DFT results

compound; space group; system; method; remark; result
C (carbon); Fd-3m, cubic; nearest-neighbor Mg_C–O_C pair, charge 0, spin 1, about Cs symmetry, nucleus: C with 4 C at 1.53 to 1.55 Å, 6.61 Å from the atom with the most spin; hybrid DFT (HSE06); the ground state is unsure; "isotropic ¹³C hyperfine coupling a 12.1 MHz; axial ¹³C hyperfine coupling b (A∥ = a + 2b) 2.20 MHz; net spin on the atom (in its Voronoi cell) 0.033 electrons; net s spin on the atom (in its PAW sphere) 0.004 electrons; net p spin on the atom (in its PAW sphere) 0.022 electrons"
amorphous gallium zinc oxide with an atomic Ga:Zn ratio of 1:2; -; "Zn atom (bonded to 4 O; 3.41 Å from the defect) at an O vacancy holding two H (charge +2; as one H on metal and a hydroxyl; the missing O was bonded to 1 Ga and 3 Zn; nearest metals Ga at 1.7 Å, Zn at 2.1 Å, Zn at 2.3 Å, Zn at 2.9 Å and Ga at 3.4 Å)"; LAK on r2SCAN geometries; "such values missed their lab check; a learned potential made the glass"; quadrupole coupling C_Q of ⁶⁷Zn 31.0 MHz